Calculated properties

DFT-LDA gives ordered CrP0.5As0.5 [Pmn21] (uniaxially strained by +3% along [010]) a density of states within about 0.2 eV of the Fermi level of 0.935 states/eV per atom, a spin polarisation near the Fermi level of 38.57 % and a largest spin moment on one atom of 1.050 μB.
DFT (PBEsol) gives MgAl3 [Cmmm] (-1.5% biaxial strain in the (001) plane) a volume of 17 Å³ per atom.